Simulation summary

Ti2NbCo, (110)-oriented film, ~8 Å thick, indexed on the ordered crystal's axes; GGA-PBEsol; WF 4.19 eV
Ca3Mg2Al7, (100)-oriented film, ~14 Å thick, indexed on the ordered crystal's axes; DFT-LDA (remark: doubtful: a label or description may not fit the structure that was computed); WF 3.49 eV